Computed values

| crystal | space group | functional | result |
|---|---|---|---|
| tetragonal InPd₇P₂Te₂ | I4/mmm | r2SCAN meta-GGA | real relative permittivity (n² − k²) at 633 nm -15; imaginary part of the dielectric function at 633 nm 25 |
| orthorhombic AlY₃O | Cmcm | r2SCAN meta-GGA | Y–O nearest-neighbor distance 2.45 Å; Y–Al nearest-neighbor distance 3.06 Å |
| orthorhombic In₂Ag₃Ba₂ | Cmcm | r2SCAN meta-GGA | absorption cross section per unit volume of a small sphere in water from 400 to 700 nm 19 μm²/μm³; absorption cross section per unit volume of a small sphere in water from 700 to 1350 nm 6.9 μm²/μm³ |
| GeIrSe | P21/c | r2SCAN meta-GGA | Ge–Ir nearest-neighbor distance 2.40 Å; Ir–Se nearest-neighbor distance 2.54 Å |
| orthorhombic GaRhYLa | Amm2 | r2SCAN meta-GGA | average partial charge on lanthanum by Bader partitioning 1.19 e; average partial charge on yttrium by Bader partitioning 1.55 e; average partial charge on rhodium by Bader partitioning -1.59 e; average partial charge on gallium by Bader partitioning -1.16 e |
| triclinic NiAgLi₂Cl₆ | P1 | r2SCAN+U | mean atomic volume 20.0 A^3/atom |
| hexagonal Sn₂Pd₄LaCa | P6̄m2 | r2SCAN meta-GGA | stiffness coefficient c11 153 GPa; stiffness coefficient c12 75.0 GPa; stiffness coefficient c13 46.4 GPa; stiffness coefficient c33 84.9 GPa; stiffness coefficient c44 29.0 GPa |
| Nb9VO25 | I-4 | r2SCAN meta-GGA | electron effective mass mn* (density of states) 3.0 m₀; Nc at 300 K 1.3e+20 cm⁻³; energy separation to the next conduction band 0.12 eV; hole eff. mass 5.0 m₀; hole density-of-states effective mass 5.5 m₀; 300 K effective density of valence-band states NV 3.2e+20 cm⁻³ |
| rammelsbergite (NiAs2) | Pnnm | r2SCAN meta-GGA | interband ε2 at 3 eV 23; interband ε2 at 5 eV 8.0 |
| BaNi6As2 | P4/mmm | r2SCAN meta-GGA | 4p orbital population per As atom (occupied states) 4.1; EF-referenced center of mass of the occupied As 4p partial DOS -3.85 eV |
| Ba3Ir2O9 | R-3c | HSE06 hybrid DFT | calculated E_gap 2.35 eV |
| orthorhombic Pb₅Rh₄ | Fmmm | r2SCAN meta-GGA | DOS at the Fermi level 0.38 per eV per atom |
| triclinic C₁₂H₁₂Br₃N₂Sb | P1̄ | r2SCAN+rVV10 | 2p orbital population per N atom (occupied states) 3.5; occupied N 2p band centre relative to the VBM -5.25 eV; 1s orbital population per H atom (occupied states) 0.7; occupied H 1s band centre relative to the VBM -6.06 eV; 2p orbital population per C atom (occupied states) 2.8; occupied C 2p band centre relative to the VBM -5.32 eV |
| monoclinic Ti₅HfC₆ | C2/m | r2SCAN meta-GGA | bulk modulus B0 257 GPa |
| NbCrGe | P-62m | r2SCAN meta-GGA | d ln μ/d ln V of the magnetic moment μ 2.04; K 142 GPa |
| tetragonal Ti₈Sr₅Ba₃O₂₄ | P4/mmm | r2SCAN meta-GGA | electron effective mass mn* (density of states) 2.4 m₀; Nc at 300 K 9.6e+19 cm⁻³; energy separation to the next conduction band 0.00 eV; hole eff. mass 1.9 m₀; hole density-of-states effective mass 5.7 m₀; 300 K effective density of valence-band states NV 3.4e+20 cm⁻³ |